Computed values

At the RPBE on rescaled r²SCAN geometries level, P trapped at a vacancy of Al in Ru2Al3 [I4/mmm] (the lowest of the inequivalent Al sites, P next to 5 Ru and 5 Al) (remark: not checked against measurements) shows an interstitial P–vacancy binding energy without zero-point correction (positive = attractive) of 5.30 eV and a vacancy trap binding energy for the phosphorus interstitial (attraction positive, r2SCAN ZPVE included) of 5.33 eV.
At the r²SCAN+rVV10 on rescaled r²SCAN geometries level, the bound P–vacancy pair, with the vacancy on the N site, in hexagonal tantalum mononitride [P-6m2, hexagonal] (P next to 6 Ta and 8 N) (remark: not checked against measurements; the small cell strains the interstitial, raising its energy) shows an interstitial P–vacancy binding energy without zero-point correction (positive = attractive) of 9.24 eV and a vacancy trap binding energy for the phosphorus interstitial (attraction positive, r2SCAN ZPVE included) of 9.24 eV.
At the RPBE on rescaled r²SCAN geometries level, P trapped at a vacancy of Rh in RhAl [Pm-3m] (P next to 8 Al and 6 Rh) (remark: not checked against measurements; the small cell strains the interstitial, raising its energy) shows an interstitial P–vacancy binding energy without zero-point correction (positive = attractive) of 3.54 eV and a vacancy trap binding energy for the phosphorus interstitial (attraction positive, r2SCAN ZPVE included) of 3.58 eV.